[transition-state theory on r2SCAN+rVV10] bare Pt(111) slab, trichloro(cyclopentadienyl)hafnium adsorbed, 1.07 nm² cell, gas at 10 Pa (remark: its electronic state is in doubt): log10 θ_mol,eq (fractional, non-reactive) at 250 °C = 0.0
[r2SCAN+rVV10] paired La_Hf and V_O at the 180° DW on (100) in o-Hf0.5Zr0.5O2 (Pca2_1), with the tetragonal pattern kept and the polar layers in register, cations ordered in planes that alternate along c, charge +1, defect at (0, 0, 0) and (0.25, -0.25, -0.25) of the non-polar parent's cell, 3-fold O site, one defect per 51 Å² of wall, wall moving with oxygen staying in its cation tetrahedron (remark: not checked against measurements; depends on the cell's width): domain-wall motion barrier without the defect, for the same wall area = 0.281 eV
[PBEsol on r2SCAN geometries] tantalum carbide (TaC) (Fm-3m, No. 225), Zn solute, rich limits set by the pure elements or spontaneous vacancies, ignoring other compounds (remark: the same calculation in r2SCAN missed its lab check): equilibrium E_a for C-vacancy-assisted diffusion from the ground-state site, Ta-rich = 3.78 eV, equilibrium activation energy Q for diffusion via C vacancies in the C-rich limit, measured from its lowest-energy site = 5.06 eV
[DFT (r2SCAN)] an O vacancy holding one H in amorphous In-Hf oxide (In:Hf = 5:1), charge -1, with H bonded to In at 1.86 Å, In at 1.95 Å, and 2.50 Å from the nearest O (remark: a learned potential made the glass; this method's wavenumbers just missed their lab check): highest H vibrational frequency in the harmonic approximation = 1368 cm-1, Bader charge of the hydrogen atom = -0.48 e
[PBE0-D3(BJ)//ωB97X-D3(BJ)] gas-phase dissociative ionization e⁻ + SnH3(NEt2) → SnH2(NEt2) + H⁺ + 2 e⁻ (remark: not checked against measurements): thermochemical reaction threshold ΔE(0 K) = 16.49 eV
[DFT (r2SCAN)] O_i in a-In-Ga-Zn-O (In:Ga:Zn = 3:1:1), charge -2, as an oxide ion, with O bonded to Ga at 1.88 Å, Ga at 1.91 Å, In at 2.06 Å (remark: a learned potential made the glass): highest local vibrational mode frequency of the defect (harmonic, frozen host) = 674 cm-1, net charge on that O (Bader partitioning) = -1.33 e
[RPBE ΔSCF on r2SCAN+rVV10 geometries] half-monolayer (2×1) phase of O in triply coordinated sites on Mo(110), surface Mo atom (bonded to O, H and 10 Mo, and to N of the adsorbate; 1.1 Å below the adsorbate-free surface's top heavy atom) beside the adsorbed product of the step N2H4 → NHNH2* + H* (N2H4 dissociates at a bond to H), coverage 0.89 per nm² (remark: the product may have lower forms): Mo 3d5/2 XPS peak position on a Fermi-referenced binding-energy scale calibrated with one measured line = 228.19 eV, E_B(Mo 3d5/2) − E_B(substrate Mo 3d5/2) = 0.29 eV
[r2SCAN-D4//ωB97X-D3(BJ)] the gas-phase dissociative ionization e⁻ + ZnCl(StBu) → ZnCl⁺ + StBu + 2 e⁻ (remark: not checked against measurements): thermochemical reaction threshold ΔE(0 K) = 12.47 eV
[dielectric-dependent range-separated hybrid r2SCAN] interstitial Ni inside the layer in free-standing monolayer InSe (remark: such values missed their lab check): transition level ε(+/0) measured from the VBM = 1.64 eV, transition level ε(+/0) measured down from the CBM = 1.53 eV, (+1/0) charge transition level relative to the vacuum level = -5.30 eV
[r2SCAN+rVV10//rev-vdW-DF2] conversion of surface-bound cyclo[C(CH2CH3)(O)CHCHCHCH] to cyclo[C(CH2CH3)(O)CCHCHCH] by O adatoms, with OH* as co-product, on Ru(10-15) (remark: the same calculation in rev-vdW-DF2 missed its lab check): E_a relative to separately adsorbed reactants = 1.59 eV
[PBEsol ΔSCF on r2SCAN+rVV10 geometries] α-cristobalite SiO2(101) with 4.9 single silanols per nm², C atom (in C4H11OSi; bonded to 2 H, O and C) of the adsorbed product of the step O-H* + SiMe3(OEt) → O-SiMe2(OEt)* + CH4, coverage 0.61 per nm² (remark: not checked against measurements; the product may have lower forms): core-level C 1s binding-energy shift (relative to C bonded to 2 H, O and C in gaseous SiMe3(OEt)) = 0.60 eV
[DD-r2SCAN] germanium-I, complex formed by antimony at a substitutional site and a monovacancy, net spin 1 μB at charge 0 and 2 μB at charge -1 (remark: the spin is unsure; depends on the cell's size; such values missed their lab check): vertical photoluminescence energy for electron capture at charge 0 = 0.50 eV, vertical excitation energy from the defect level to the CBM, initial charge state -1 = 0.55 eV, photon energy of vertical emission on hole capture at charge -1, if radiative = 0.15 eV, vertical photoionisation energy for hole release from charge state 0 = 0.20 eV
[HSE06 on r2SCAN+rVV10 geometries] polar Pca2₁ HfO2 containing Y on 12.5% of cation sites together with compensating O-site vacancies on 3.12% of O sites, stress-free, one quasi-random Hf28Y4O62 cell, uniform polarization reversal with oxygen crossing the cation planes, through Pbcm: computed energy band gap (at the transition state) = 4.9 eV
[r2SCAN on r2SCAN+rVV10 geometries] hydroxylated (0001) surface of hexagonal La2O3 with 10.0 OH groups per nm², O atom (in CH3O3S; bonded to S; accepting an H bond from O) of the adsorbed product of the step OH* + MeSO3H → O3SMe* + H2O, coverage 0.83 per nm² (remark: one of several forms of this termination; the surface is metastable, as it has a lower form; the product may have lower forms): ground-state q_Bader(O) = -1.36 e
[hybrid DFT (HSE06)] Cr on W's site beside an adatom of H in free-standing monolayer 2H-WS2: lowest-energy charge state for a mid-gap Fermi level = 0.00 e, largest stable q (signed) = 1 e, q_min (stable charge states) = -1 e
[HSE06+rVV10 on r2SCAN+rVV10 geometries] one Ta atom on a perfect hexagonal SiO2 bilayer sheet without a substrate (remark: not checked against measurements; a lower path may be missing; assumes that the spin changes freely): activation energy for penetration of the sheet from its lowest-energy site = 2.42 eV
[r2SCAN+rVV10] unsupported (001) slab of rutile TiO2 (space group P42/mnm) containing 10 cation layers, bare (remark: not checked against measurements): surface stress σ_s parallel to the 4.58 Å side of the cell (+ tensile, − compressive) = 1.07 N/m, in-plane surface stress normal to the 4.58 Å lattice vector (positive = tensile) = 1.07 N/m, magnitude of the surface shear stress along the 4.58 Å cell edge = 0.01 N/m
[r2SCAN+rVV10] Nb(110) with 3.3×10¹⁴ Cl/cm² on its terrace, etch step *NbCl2 + *Cl → NbCl3(g) (the Nb is an adatom, and takes Cl from the terrace), 1.23 nm² cell: Bader atomic charge of the reacting chlorine atom in the transition-state structure = -0.73 e
[r2SCAN-D4//ωB97X-D3(BJ)] the gas-phase dissociative ionization e⁻ + GeCl2(NEt2) → GeCl(NEt2) + Cl⁺ + 2 e⁻ (remark: not checked against measurements): thermochemical reaction threshold ΔE(0 K) = 15.24 eV
[r2SCAN+rVV10] wurtzite-structure AlN containing 12.5 at.% zinc and 12.5 at.% titanium relative to total cations, stress-free, one quasi-random Al36Zn6Ti6N48 cell: volumetric mass density = 3.731 g cm⁻³, effective polar phonon frequency (⊥ c) = 625 cm-1, effective polar phonon frequency (∥ c) = 541 cm-1
[r2SCAN+rVV10] clean surface of amorphous Al2O3, reaction Al* + ZrCl4(g) → [1 Zr in Al's place, with 1 Cl adsorbed]* + AlCl3(g) at a top Al atom (originally bonded to 3 O), 1.11 nm² cell (remark: not checked against measurements; one patch of a glass that a learned potential made): ΔE_conv = -0.05 eV
[r2SCAN + one-dimensional multiphonon theory with HSE06 coupling] silicon-I, tungsten interstitial, net spin 1 μB at charge +1 and 0 μB at charge 0 (remark: the carrier changes its orbital on the way; from an extrapolated curve; other routes probably dominate; such values missed their lab check badly, and real capture can be far faster): σ_p (direct multiphonon, 300 K, q = 0) = 2.6e-15 cm²
[HSE06 on r2SCAN geometries] amorphous InGaZnO_x (In/Ga/Zn molar ratio 5/1/3), Ga atom (bonded to 4 O; 2.95 Å from the defect) at interstitial H (charge -1; as a hydroxyl; nearest metals Zn at 2.5 Å, Zn at 2.6 Å, Zn at 2.6 Å, In at 2.9 Å and In at 2.9 Å) (remark: such values missed their lab check; a learned potential made the glass; metals trap two of the electrons, and in HSE06 such forms are almost never as stable as charge +1; includes a lasting rearrangement of the glass): quadrupole interaction constant C_Q of the ⁷¹Ga nucleus = -13.2 MHz
[transition-state theory on HSE06-D3(BJ)//r2SCAN+rVV10] native oxide of tungsten, modeled as amorphous WO3 with 4.1 OH per nm², reaction O-[C3H9Si]* + MoCl5 → O-MoCl4* + [C3H9Si]Cl at a full inhibitor layer of (dimethylamino)trimethylsilane (bound by SiMe3(NMe2) + H* → SiC3H9* + C2H7N; 2.7 per nm²), less one molecule per cell,, 1.46 nm² cell, gas at 10 Pa (remark: not checked against measurements; an unconfirmed saddle; one patch of a glass that a learned potential made; other bonds change too; with estimated vibrations): log10 of the site-normalized net reaction rate in s⁻¹ at 250 °C, with competing channels neglected = -22.7, log10 of the site-normalized net reaction rate in s⁻¹ at 400 °C, with competing channels neglected = -17.7, log10 of the site-normalized net reaction rate in s⁻¹ at 550 °C, with competing channels neglected = -14.5
[DFT (r2SCAN)] amorphous InGaZnO4 quenched at 3 K/ps, In atom (bonded to 4 O; to 5 O without the defect; 3.42 Å from the defect) at an O vacancy holding two H (charge 0; as two H on metals; the missing O was bonded to 1 In, 1 Ga and 2 Zn; nearest metals Ga at 1.9 Å, Zn at 2.2 Å, In at 2.4 Å, Zn at 2.5 Å and Ga at 3.5 Å) (remark: not checked against measurements; a learned potential made the glass; with the core hole its sign may differ): initial-state ΔBE(In 1s) vs. the In mean in the defect-free film = -0.06 eV, initial-state In 1s core-level binding energy shift relative to the same atom in the defect-free structure = 0.08 eV
[r2SCAN+rVV10 + harmonic transition-state theory on rescaled rev-vdW-DF2 geometries and vibrations] H migration at Ir(111) (toward the bulk), the most weakly bound atom of an adsorbed layer of 15.5 H atoms/nm² (9 per cell), with the others left on the surface, from its most stable site on the surface to that up to 2.15 Å deep, no tunneling (remark: not checked against measurements; a lower route may have been missed; rough, as the saddle is mainly a motion of other atoms): log10 k (k in s⁻¹) at 200 °C = 1.3, log10 k (k in s⁻¹) at 300 °C = 3.4, log10 k (k in s⁻¹) at 400 °C = 4.8
[DFT (LDA)] In,Ta-codoped polar orthorhombic Hf0.5Zr0.5O2 (Pca2₁) with 6.25% In and 6.25% Ta on the cation sites, stress-free, one quasi-random Hf14Zr14In2Ta2O64 cell (remark: not checked against measurements): Hill-averaged bulk modulus = 225 GPa, VRH shear modulus = 111 GPa
[optB88-vdW//r2SCAN+rVV10] OH-terminated amorphous HfO2 (6.7 OH nm⁻²), tetrakis(tert-butoxo)hafnium adsorbed on a full inhibitor layer of bis(dimethylamino)dimethylsilane (bound by SiMe2(NMe2)2 + H* → SiC4H12N* + C2H7N; 1.7 per nm²), 1.19 nm² cell (remark: not checked against measurements; crowded by its periodic images; one patch of a glass that a learned potential made): molecular adsorption energy, E(surface + molecule) − E(surface) − E(molecule) = -1.56 eV
[B3LYP-D4/C-PCM] the third transition state in the aqueous cleavage of the Si-Ge bond of SiH(SiH3)2-GeH3 (a cluster model of SiGe) by HF, 3 further explicit waters, etchant at 1 mol/L, associative path; at this point: H transfer: interatomic distance r(Si-Ge) for the bond to the departing group = 3.766 angstrom, imaginary frequency magnitude = 354 cm-1
[ωB97M-V//ωB97X-D3(BJ)] the gas-phase dissociation WO2Me⁻ → WO2⁻ + CH3 (remark: not checked against measurements): energy of dissociation at 0 K = 3.23 eV
[DFT (PBEsol)] wurtzite Al0.67Sc0.33N with Be on 6.25% of the cation sites and compensating vacancies on 2.08% of the N sites, stress-free, one quasi-random Al29Sc16Be3N47 cell (remark: not checked against measurements): lattice parameter a = 3.257 angstrom, lattice constant c = 4.957 angstrom
[r2SCAN+rVV10] SiMe2(NMe2)2 adsorbed on hydroxylated bixbyite Y2O3(111), with 3.1 bridging OH per nm², coverage 0.52 per nm², intact: Bader net charge on the adsorbed molecule or its fragments = -0.05 e, E_vac(after adsorption) − E_vac(before adsorption) = -0.34 eV